Crystal & Symmetry & System & Method & Result \\
\hline
ZnGa2S4 & P-42m, No. 111 & - & HSE06 hybrid DFT & calculated band-gap energy 3.18 eV \\
La3GaSe6 & Cmc21 & temperature: 300 & Boltzmann equation in PET-MAD, on a structure that the potential relaxed and DFT didn't & relative coherence contribution to the lattice thermal conductivity at room temperature (BTE, machine-learned potential) 9.77 %; proportion of heat-carrying phonon scattering due to 4-phonon interactions at room temperature (Peierls-Boltzmann equation, machine-learning force field) 4.7 %; phonon MFP at 50% of cumulative κL at room temperature from the Boltzmann transport equation with an MLIP 40.8 nm; lattice thermal conductivity κa at room temperature (Boltzmann transport, ML potential) 1.67 W/m-K; κph,b (300 K, MLIP + BTE) 1.38 W/m-K; c-axis lattice thermal conductivity at room temperature from the Boltzmann transport equation with a machine-learned potential 1.82 W/m-K \\